DFT results

HSE predicts that substitutional vanadium at the Hf site in free-standing monolayer 1T-HfS2 (remark: the spin is unsure; such sites, shapes and spins missed their lab check) has a net spin magnetic moment (q = +1) of 2 Bohr magnetons.

ωB97M-V/C-PCM//B3LYP-D4 gives the aqueous cleavage of the Hf-O bond of Hf(OH)3-OZr(OH)3 (a cluster model of doped or mixed HfO2) by H2O2 (keeping its O-O bond) (3 further explicit waters, etchant at 1 mol/L, a path on which the metal first binds the new group) (remark: this method missed its lab check; the metal has fewer neighbors than in many solids, so may react far more easily than its film; the metal may hold too few waters; ωB97M-V's barriers on metals are below measured ones; forms with a further bridge, which can be much lower, were left out) an activation free energy at 25 °C (largest rise from the reactants or any earlier minimum) of 59.8 kJ/mol and a log10(k_Eyring/s⁻¹) per bond at 25 °C with 1 mol/L etchant of 2.3.

r²SCAN+rVV10 gives a free-standing (010) nanosheet of β-Ga2O3 (C2/m) containing 3 layers of cations (indexed on a 12.2 × 3.0 × 5.8 Å cell, bare) (remark: this method missed its lab check; the film left that phase as it relaxed, and what it became depends on the search) a deviation of the cation interplanar spacing d_1,2 from its bulk value (planes indexed from the surface, averaged over the two film surfaces) of 1.2 %.

ωB97M-V/SMD//B3LYP-D4 with 12 explicit outer waters gives the aqueous [Ge(C3H2O4)(OH)3(H2O)]⁻ ion (octahedral, singlet, ligand bound by 2 carboxyl O; ligand, in any protonation state: malonate) a net intrinsic atomic orbital charge of the outer-sphere water molecules of -0.21 e.

r²SCAN+rVV10 + spin-orbit coupling gives O adatom on free-standing monolayer h-BN (remark: the conduction band edge is a weakly bound state; such values missed their lab check) a (1+/0) charge transition level below the CBM of 7.01 eV, a (0/1-) charge transition level below the CBM of 2.63 eV and a (1-/2-) charge transition level below the CBM of -0.55 eV.

PBE0-D3(BJ)//ωB97X-D3(BJ) predicts that the gas-phase dissociative ionization e⁻ + Rh(PF3) → Rh⁺ + PF3 + 2 e⁻ (remark: not checked against measurements; an atom's spin-orbit lowering may be too small) has a thermochemical onset at 0 K of 9.69 eV.

r²SCAN+rVV10 gives wurtzite GaN co-doped with Mg (12.5% of cation sites) and Mo (4.17% of cation sites) (stress-free, one quasi-random Ga40Mg6Mo2N48 cell) a mean net Bader charge of Ga of 1.66 e, a mean net Bader charge of Mg of 1.70 e, a mean net Bader charge of Mo of 2.26 e and a mean net Bader charge of N of -1.69 e.

CCSD(T) with measured sublimation enthalpies and rev-vdW-DF2's formation energy of the solid gives the reaction 2 Ru(dmbd)(CO)3(g) + 3/2 Si2H6(g) → Ru2Si3(s) + 6 C2H2(g) + 6 CO(g) + 17/2 H2(g) (dmbd: 2,3-dimethylbutadiene) a ΔH_rxn(298 K) of 12.98 eV.